Computed values

Calculations on VRu3B8 [Pmm2] with r²SCAN yield a density ρ of 6.97 g/cm³, a formation energy ΔE_cp relative to the most competing phases of 60 meV/atom, an atomisation energy per atom of 6.46 eV/atom and a density of states at the Fermi level of 0.25 per eV per atom. With r²SCAN, we obtain for BaZn4As3 [P4/mmm, tetragonal] (spin polarization neglected) a density ρ of 5.96 g/cm³, an atomisation energy per atom of 2.53 eV/atom and a density of states at the Fermi level of 0.183 per eV per atom. With r²SCAN, we obtain for Ba2IrNbO6 [P4/mmm, tetragonal] a density ρ of 8.08 g/cm³, a formation energy ΔE_cp relative to the most competing phases of 96 meV/atom, an atomisation energy per atom of 6.00 eV/atom and a density of states at the Fermi level of 0.15 per eV per atom. With r²SCAN, we obtain for GaOF [Pmn2_1, orthorhombic] a density ρ of 5.53 g/cm³, a formation energy ΔE_cp relative to the most competing phases of 37 meV/atom and an atomisation energy per atom of 4.60 eV/atom. Calculations on TlPb2Ta3O10 [Pmm2] with r²SCAN yield a density ρ of 9.13 g/cm³, a formation energy ΔE_cp relative to the most competing phases of 45 meV/atom and an atomisation energy per atom of 6.22 eV/atom. Calculations on Cs3HgBr5 [I4/mcm, tetragonal] with r²SCAN+rVV10 yield a density ρ of 4.72 g/cm³, a formation energy ΔE_cp relative to the most competing phases of 1 meV/atom and an atomisation energy per atom of 2.74 eV/atom. Calculations on monoclinic NbTe2 [C2/m] with r²SCAN+rVV10 yield a density ρ of 7.23 g/cm³, a formation energy ΔE_cp relative to the most competing phases of -52 meV/atom, an atomisation energy per atom of 4.47 eV/atom and a density of states at the Fermi level of 0.36 per eV per atom. In experiments on it, the density is 7.6 g/cm³. Calculations on Lu3Br8 [P-3m1, trigonal] with r²SCAN+rVV10 yield a density ρ of 5.77 g/cm³, a formation energy ΔE_cp relative to the most competing phases of 75 meV/atom, an atomisation energy per atom of 4.25 eV/atom and a density of states at the Fermi level of 0.34 per eV per atom. Calculations on In2TeBr [R-3m] with r²SCAN+rVV10 yield a density ρ of 5.74 g/cm³, a formation energy ΔE_cp relative to the most competing phases of 140 meV/atom, an atomisation energy per atom of 2.77 eV/atom and a density of states at the Fermi level of 0.47 per eV per atom. With r²SCAN, we obtain for ZrGeSi [Cmcm, orthorhombic] a density ρ of 6.06 g/cm³, a formation energy ΔE_cp relative to the most competing phases of 6 meV/atom, an atomisation energy per atom of 5.39 eV/atom and a density of states at the Fermi level of 0.20 per eV per atom. With r²SCAN, we obtain for YRh4Al6 [P-6m2, hexagonal] a density ρ of 6.25 g/cm³, a formation energy ΔE_cp relative to the most competing phases of 167 meV/atom, an atomisation energy per atom of 5.18 eV/atom and a density of states at the Fermi level of 0.37 per eV per atom. With r²SCAN+rVV10, we obtain for Y2Zn3Si [P6/mmm, hexagonal] a density ρ of 5.70 g/cm³, a formation energy ΔE_cp relative to the most competing phases of 22 meV/atom, an atomisation energy per atom of 3.66 eV/atom and a density of states at the Fermi level of 0.52 per eV per atom. Calculations on BaPb2Sb2 [R3m, rhombohedral] with r²SCAN+rVV10 yield a density ρ of 7.13 g/cm³, a formation energy ΔE_cp relative to the most competing phases of 45 meV/atom and an atomisation energy per atom of 3.36 eV/atom. Calculations on LiAgTe [P6_3mc, hexagonal] with GGA-PBE yield a density ρ of 5.15 g/cm³, a formation energy ΔE_cp relative to the most competing phases of 35 meV/atom and an atomisation energy per atom of 2.70 eV/atom. With r²SCAN+rVV10, we obtain for ThTe2I2 [C2/m, monoclinic] a density ρ of 6.14 g/cm³, a formation energy ΔE_cp relative to the most competing phases of -10 meV/atom and an atomisation energy per atom of 4.02 eV/atom. With r²SCAN, we obtain for FeRh2Zn [Fm-3m, cubic] a density ρ of 10.24 g/cm³, an atomisation energy per atom of 4.65 eV/atom and a density of states at the Fermi level of 0.375 per eV per atom. Calculations on Rb2SiP2 [Ibam, orthorhombic] with r²SCAN+rVV10 yield a density ρ of 2.97 g/cm³, a formation energy ΔE_cp relative to the most competing phases of -106 meV/atom and an atomisation energy per atom of 3.32 eV/atom. Calculations on dimolybdenum phosphide [Amm2, orthorhombic] with r²SCAN yield a density ρ of 8.31 g/cm³, an atomisation energy per atom of 5.19 eV/atom and a density of states at the Fermi level of 0.598 per eV per atom. Calculations on CuNbBr3Cl3 [R3, rhombohedral] with r²SCAN yield a density ρ of 3.63 g/cm³, a formation energy ΔE_cp relative to the most competing phases of 16 meV/atom and an atomisation energy per atom of 3.35 eV/atom. With r²SCAN, we obtain for Hf3Bi [I4/mmm] a density ρ of 13.67 g/cm³, an atomisation energy per atom of 5.39 eV/atom and a density of states at the Fermi level of 0.951 per eV per atom. With GGA-PBEsol, we obtain for delta-titanium dihydride a density ρ of 3.96 g/cm³ and a density of states at the Fermi level of 0.67 per eV per atom. Experiment gives it a density of 3.752 g/cm³ (fcc). With r²SCAN, we obtain for LiMoO2(AsO4) [Pna2_1, orthorhombic] a density ρ of 3.59 g/cm³, a formation energy ΔE_cp relative to the most competing phases of 32 meV/atom and an atomisation energy per atom of 4.86 eV/atom. With GGA-PBEsol, we obtain for CaGaAl [P-6m2] a density ρ of 3.55 g/cm³ and a density of states at the Fermi level of 0.43 per eV per atom. With r²SCAN, we obtain for CsBrCl4 [P-1, triclinic] a density ρ of 2.95 g/cm³, a formation energy ΔE_cp relative to the most competing phases of 7 meV/atom and an atomisation energy per atom of 2.08 eV/atom. Calculations on Sr2As [R-3m, rhombohedral] with r²SCAN+rVV10 yield a density ρ of 3.13 g/cm³, an atomisation energy per atom of 3.35 eV/atom and a density of states at the Fermi level of 0.522 per eV per atom. With r²SCAN, we obtain for lithium hydrogen sulfide [Ama2, orthorhombic] a density ρ of 1.41 g/cm³, a formation energy ΔE_cp relative to the most competing phases of -29 meV/atom and an atomisation energy per atom of 3.16 eV/atom. As measured, LiHS (P42/mmc) has a density of 1.38 g/cm³. With r²SCAN, we obtain for Tl4BaS3 [I4/mcm, tetragonal] a density ρ of 7.60 g/cm³, a formation energy ΔE_cp relative to the most competing phases of 74 meV/atom and an atomisation energy per atom of 3.25 eV/atom. With r²SCAN, we obtain for Ac5Ge3 [P6_3/mcm, hexagonal] a density ρ of 8.06 g/cm³, a formation energy ΔE_cp relative to the most competing phases of 64 meV/atom, an atomisation energy per atom of 4.36 eV/atom and a density of states at the Fermi level of 0.69 per eV per atom. Calculations on potassium nickel(IV) periodate [P312, trigonal] with r²SCAN+U yield a density ρ of 4.13 g/cm³ and a formation energy ΔE_cp relative to the most competing phases of 10 meV/atom. Calculations on K2Au2SbTe [P-6m2, hexagonal] with r²SCAN+rVV10 yield a density ρ of 6.48 g/cm³, a formation energy ΔE_cp relative to the most competing phases of 53 meV/atom, an atomisation energy per atom of 3.03 eV/atom and a density of states at the Fermi level of 0.46 per eV per atom. Calculations on LuYCu2Sn2 [P3m1, trigonal] with r²SCAN yield a density ρ of 8.30 g/cm³, a formation energy ΔE_cp relative to the most competing phases of 8 meV/atom, an atomisation energy per atom of 4.43 eV/atom and a density of states at the Fermi level of 0.12 per eV per atom. With r²SCAN+rVV10, we obtain for SrSnGeSe4 [Ama2, orthorhombic] a density ρ of 5.12 g/cm³ and an atomisation energy per atom of 3.83 eV/atom.